Calculated properties

We ran LC-ωPBE-D3(BJ)/SMD//B3LYP-D4 with no outer waters and a literature proton hydration energy on [TiF(OH)(H2O)4]²⁺(aq) + e⁻ ⇌ [TiF(OH)(H2O)4]⁺(aq) (remark: the same calculation in ωB97M-V/SMD missed its lab check; the method's mean absolute error on like measurements is 0.44 V) and found that its standard electrode potential relative to the standard hydrogen electrode (SHE) is 0.60 V. When an In atom (bonded to 6 O; 4.00 Å from the defect) at an O vacancy holding one H (charge -1; as H on metal; the missing O was bonded to 3 Ga; nearest metals Ga at 1.6 Å, Ga at 1.8 Å, Ga at 2.5 Å, Ga at 3.4 Å and Ga at 3.6 Å) in non-crystalline In-Ga oxide of metal composition In:Ga = 1:5 is calculated with r2SCAN (remark: such values missed their lab check, which had only other elements; a learned potential made the glass; metals trap two of the electrons, and in HSE06 such forms are almost never as stable as charge +1; the sign means little, as η is near 1), the ¹¹⁵In quadrupolar coupling constant C_Q is 212 MHz and the EFG tensor asymmetry is 0.94. When the reaction Mo(NH2)(HI)I3* → Mo(NH2)I3* + HI* on Mo/N-terminated β-Mo2N(001) is calculated with rev-vdW-DF2 (remark: this method puts whole depositions too far uphill; the program warned about an electronic state; close to its periodic image, so may depend on the cell's size), the ΔE_rxn (species adsorbed separately) is -0.52 eV. When the reaction AlH(Me-amd)* → AlH* + Me-amd* on Al/Cu-terminated η2-CuAl(001) (axes b < c < a) (Me-amd: N,N'-dimethylacetamidinate) is calculated with harmonic transition-state theory on r2SCAN+rVV10//rev-vdW-DF2 (remark: the same calculation in rev-vdW-DF2 missed its lab check on barriers), the log₁₀ of the forward rate constant k_f (s⁻¹) at 200 °C is 3.6, the log₁₀ of the forward rate constant k_f (s⁻¹) at 300 °C is 5.4, the log₁₀ of the forward rate constant k_f (s⁻¹) at 400 °C is 6.6 and the log10(k_rev/s⁻¹) at 300 °C, per site at unit coverages is 6.0. When an O atom (bonded to 1 In, 1 Ga and 1 Zn; 3.28 Å from the defect) at an O vacancy holding one H (charge -1; as H on metal; the missing O was bonded to 1 In, 1 Ga and 1 Zn; nearest metals Ga at 1.5 Å, In at 1.8 Å, Zn at 2.3 Å, In at 3.4 Å and Ga at 3.6 Å) in a-In–Ga–Zn–O with cation ratio In:Ga:Zn = 1:4:1 is calculated with HSE06 on r2SCAN geometries (remark: such values missed their lab check; a learned potential made the glass; metals trap two of the electrons, and in HSE06 such forms are almost never as stable as charge +1), the NQCC C_Q for ¹⁷O is 4.81 MHz. When the aqueous cleavage of the Si-N bond of SiF3-NHSiH3 (a cluster model of silicon nitride) by OH⁻ (4 further explicit waters, etchant at 1 mol/L, associative path) is calculated with PBE0-D3(BJ)/SMD//B3LYP-D4 (remark: this method missed its lab check; the vibrations don't confirm a saddle), the relative Gibbs energy of TS1 (Si-O bond forming and H transfer, 25 °C, separated reactants taken as zero) is 26.3 kJ/mol. When H2 adsorbed on Ru(10-15) precovered with 1.8 dmbd per nm² (1.69 nm² cell, dmbd: 2,3-dimethylbutadiene) is calculated with RPBE//rev-vdW-DF2 (remark: the same calculation in rev-vdW-DF2 missed its lab check on clean surfaces; an adsorbed state may be short-lived; it may split as it lands), the adsorption energy (negative values indicate binding) is -0.33 eV. We ran HSE06 ΔSCF on r2SCAN+rVV10 geometries on a surface O atom (bonded to 2 H and Hf; donating an H bond to O; 0.1 Å above the adsorbate-free surface's top heavy atom) beside reacted 2,2,6,6-tetramethyl-3,5-heptanedione (enol) (split into C11H19O2 (on Hf) and H (on O)) on hydroxylated monoclinic HfO2(-111) surface (2.3 terminal OH/nm², 2.3 bridging OH/nm²) (coverage 0.57 per nm²) (remark: its lab check passed, but had no case like this; other products may be lower) and found that its O 1s binding energy (referenced to the vacuum level of the adsorbate-free surface, calibrated to one measured line) is 539.28 eV and its O 1s CLS relative to the substrate component is 4.08 eV. When a gain peak (mostly the antisymmetric deformation of CH3 bonded to Al) in the infrared difference spectrum (after less before, reacting groups only, field normal to the surface, 20 cm-1 line width) of the step AlMe3 → AlMe2* + Me* on bare Mo(110) surface (1.1 nm² cell) is calculated with r2SCAN+rVV10 (remark: such values missed their lab check in r2SCAN+rVV10; the product may have lower forms), the harmonic frequency ω is 1425 cm⁻¹. We ran PBEsol on HSE06 geometries on the Sc_Ga–Li_Ga center in GaN (gallium nitride) (charge -1, spin 1/2, about C1 symmetry, nucleus: Ga with 4 N at 1.93 to 1.95 Å, 1.94 Å from the atom with the most spin, the lower in isotropic coupling's size of 2 such) and found that its ⁶⁹Ga nuclear quadrupole coupling eQV_zz/h is 11.6 MHz and its integrated spin magnetization in the atom's Voronoi volume is -0.002 electrons. When the recoil ejection of P from the surface of bare (110)-oriented InP surface (kick 50° from the outward normal at a random open azimuth to the P atom, which has 3 P-In bonds to the surface and lies 0.01 Å below the highest atom, 1.47 nm² cell at 0 K) is calculated with RPBE on r2SCAN geometries (remark: not checked against measurements), the rigid dissociation energy for loss of neutral P (no atoms relaxed) is 4.83 eV. When Zr on La's site next to interstitial H in hexagonal La2O3 (P-3m1) (charge +1, spin 1/2, about C1 symmetry, nucleus: La with 7 O at 2.33 to 2.87 Å and 1 H at 2.69 Å, 2.69 Å from the atom with the most spin) is calculated with PBEsol on HSE06 geometries (remark: hardly checked against measurements for such a metal; this charge is never the stable one; the isotropic part lacks core polarization), the ¹³⁹La Fermi contact hyperfine coupling is 37.0 MHz and the axial component T of the ¹³⁹La A-tensor (A∥ = a_iso + 2T) is 7.40 MHz. We ran rev-vdW-DF2 on Sn substituted for one Mo atom 2.3 Å beneath the Mo/Si-terminated tetragonal MoSi2(110) surface and found that its z(Sn) − z(top atoms of clean surface) is -1.65 Å, its displacement Δr of Sn from its nominal lattice site is 0.66 Å, its nearest-neighbor Sn–Si distance is 2.75 Å, its nearest-neighbor Sn–Mo distance is 2.80 Å, its net Bader charge of Sn is 0.32 e and its greatest distance moved by a host atom is 0.81 Å. We ran r2SCAN molecular dynamics on the recoil ejection of SiCl3 from the surface of HCl-treated Si(111) (starting termination of one H per top Si, uptake of 5.2 HCl per nm²) (kick along the outward normal to the group SiCl3 as a whole, which has 1 Si-Si bond to the surface and whose Si lies 1.72 Å below the highest atom, 1.15 nm² cell at 0 K, one trajectory after a recoil of 6.102 eV, the departing fragment being the kicked atoms with any ligands that hung on them, less any that have broken away) and found that its largest surface-ward force on the departing fragment is 1.98 eV/Å and its Δz of the departing fragment at the maximum restoring force is 1.88 Å. We ran r2SCAN on a Ga atom (bonded to 5 O; 3.34 Å from the defect) at an O vacancy holding one H (charge -1; as H on metal; the missing O was bonded to 2 In and 1 Ga; nearest metals Ga at 1.6 Å, In at 2.4 Å, In at 2.5 Å, Ga at 3.2 Å and Ga at 3.4 Å) in non-crystalline In-Ga oxide of metal composition In:Ga = 1:2 (remark: such values missed their lab check; a learned potential made the glass; metals trap two of the electrons, and in HSE06 such forms are almost never as stable as charge +1; includes a lasting rearrangement of the glass) and found that its C_Q(⁷¹Ga) is 19.9 MHz and its EFG tensor asymmetry is 0.85. When Ir on Ga's site in zinc-blende GaAs (F-43m) (charge +1, spin 1/2, about C3v symmetry, nucleus: As with 4 Ga at 2.45 to 2.46 Å, 6.22 Å from the atom with the most spin, mean of 3 alike) is calculated with DD-PBE0 on HSE06 geometries (remark: sensitive to the k-mesh; rough, as it's sensitive to the k-mesh), the C_Q(⁷⁵As) is 11.2 MHz. When an O atom (in C5HF6O2; bonded to C, and to Zn of the surface) of reacted hexafluoroacetylacetone (enol) (split into C5HF6O2 (on Zn) and H (on O)) on wurtzite ZnO(10-10) bearing 11.9 F per nm² after fluorination (coverage 0.75 per nm²) is calculated with HSE06 ΔSCF on r2SCAN+rVV10 geometries (remark: not checked against measurements; the surface is metastable, as it has a lower form; other products may be lower), the ΔE_B(O 1s) vs. O bonded to C in gas-phase Hhfac is -0.57 eV. We ran HSE06 on the Re_Mg defect in MgO (magnesium oxide) (net spin 2 μB at charge +1 and 1 μB at charge 0) (remark: such values missed their lab check) and found that its E(q = +1, R_eq of q = 0) − E(q = +1, R_eq of q = +1) is 1.20 eV, its Huang–Rhys factor S for relaxation in charge state +1 from the geometry of charge state 0 is 15, its effective phonon frequency ħΩ for charge state +1 in the +1/0 configuration coordinate diagram is 77 meV, its E(q = 0, R_eq of q = +1) − E(q = 0, R_eq of q = 0) is 1.21 eV, its Huang–Rhys factor S for relaxation in charge state 0 from the geometry of charge state +1 is 15 and its effective phonon frequency ħΩ for charge state 0 in the +1/0 configuration coordinate diagram is 75 meV. When α-Al2O3(1-102) (initially bare) after replacement of 6.6 O/nm² with 2 Br per O (1.22 nm² cell) is calculated with HSE06//r2SCAN+rVV10 (remark: a rebuilt layer, which a real surface needn't reach), the shift of the vacuum level from the unmodified surface, relative to the potential deep in the slab is 1.88 eV. We ran r2SCAN on an S-treated OSi2≡Si dangling bond near the interface of the HfO2/SiO2 bilayer on Si(001) (0.6 Å into the Si from interface 1, the upper (001) face of Si against SiO2) (remark: one site in one model; a lower structure may be missing; the passivant also bonds to other atoms; its rebonding leaves an atom further out short of a bond; the same calculation in HSE06 missed its lab check) and found that its ε(0/-1) − E_VBM, Si is 0.22 eV. We ran RPBE on 6-atom manganese cluster on the (0001) surface of titanium (lowest form found, unreacted with the surface) (remark: the same calculation in r2SCAN+rVV10 missed its lab check; a larger cell may hold a lower, longer shape; the slab's magnetism may be an artefact; a cluster changed between flat and heaped in this method; its magnetic state differs between methods) and found that its E_(N−1) + E_1 − E_N (adsorbed clusters and isolated adatom) is 0.35 eV. We ran r2SCAN+rVV10 on the etch step (*Ge)2(*GeBr)GeBr + H2O(g) → (*Ge)2(*GeBr)Ge(OH) + HBr(g) (H2O replacing Br) on Ge(100)-(2×1):Br with one Br per dimer atom (1.28 nm² cell) (remark: its k-points omit Γ, so the gap may be too wide) and found that its position of the slab's highest filled level prior to reaction, with the vacuum level set to zero is -6.04 eV, its lowest unoccupied level of the slab relative to the vacuum level before reaction is -4.78 eV and its highest occupied energy level of the slab relative to vacuum after the reaction step and removal of any gaseous product is -6.04 eV. We ran PBEsol ΔSCF on HSE06 geometries on an N atom (bonded to 1 H at 1.01 Å and 3 Ga at 1.95 Å; bonded to the added H; 6.3 Å into the Al0.25Ga0.75N from the interface at the Ga face (0001) of GaN) at interstitial H (charge +1; 5.3 Å into the Al0.25Ga0.75N from the interface at the Ga face (0001) of GaN) in a stack of pseudomorphic Al0.25Ga0.75N on GaN(0001) (remark: atoms' shifts narrowly missed their lab check; one small model of the interface; the alloy is an ordered stand-in) and found that its N 1s core-level shift (CLS) referenced to the same atom in the defect-free cell is 1.13 eV, its contribution of initial-state effects to the nitrogen 1s XPS shift compared with the same atom without the defect is 0.85 eV and its final-state relaxation contribution to the N 1s BE shift vs. the same atom with no defect is 0.28 eV. When N on O's site near the interface of Al2O3 on Al0.25Ga0.75N(0001) (4.7 Å into the amorphous Al2O3 from interface 1, the Ga face, (0001), of Al0.25Ga0.75N against Al2O3, at a site bonded to 3 Al) is calculated with HISS (remark: one site in one model; includes a wider rearrangement of the stack; the same calculation in HSE06 missed its lab check), the defect effective U parameter centered on charge state +2 is 2.27 eV, the defect effective U parameter centered on charge state +1 is -1.09 eV and the defect effective U parameter centered on charge state 0 is 1.04 eV.